DFT results

Compound, Space group, Method, Re(ε) at 633 nm, Imaginary part of the dielectric function at 633 nm
Pd2LaSr, "P21/m, monoclinic", r2SCAN, 0.68, 13
Al2Mo3Ge4, "C2, monoclinic", r2SCAN, 18, 19
Al3Zn3Sc2, "Amm2, orthorhombic", r2SCAN, -4.4, 23
Zn2Au2CaSr, "P-3m1, trigonal", r2SCAN, -9.5, 13
InPd2Mg8, "C2/m, monoclinic", r2SCAN, -23, 21
CaY3Zr2N6, C2/m, r2SCAN, 5.1, 0.55
Zn7Au2Pd2, "C2/m, monoclinic", r2SCAN, -15, 14
ZnAgSrBa, "Amm2, orthorhombic", r2SCAN, -8.9, 7.5
AgCu2PdSc4, "R-3m, rhombohedral", r2SCAN, -4.0, 6.7
SnLa2Sb, "Cmcm, orthorhombic", r2SCAN+rVV10, 7.2, 14
ZnNi2Ta, "P4/mmm, tetragonal", r2SCAN, -6.5, 20
Hf2Ga2Al3, C2/m, r2SCAN, 6.0, 21
ZnTi4SbN2, "P-6m2, hexagonal", r2SCAN, -1.4, 21
HfRhZn3, P21/m, r2SCAN, -0.79, 25
InTaFe2, "Fm-3m, cubic", r2SCAN, 3.1, 17
Rh12Mg2B7, "P-6, hexagonal", r2SCAN, -2.1, 27